Lu2FeB6 in Pbam; r2SCAN; permittivity at 633 nm (ε1) 8.5; permittivity at 633 nm (ε2) 20
NaTbS2 in R-3m; r2SCAN; quadrupole coupling size (S) 0.039 MHz; highest NQR line (S) 0.020 MHz
La3ScZn4 in P4/mmm; r2SCAN; colour CIELAB (L*) 81; colour CIELAB (a*) 2; colour CIELAB (b*) -3; colour CIELAB (C*) 3
CuTaPS5 in P-1; r2SCAN+rVV10; nearest neighbours (P–S) 1.97 Å; nearest neighbours (Cu–S) 2.22 Å; nearest neighbours (Ta–S) 2.39 Å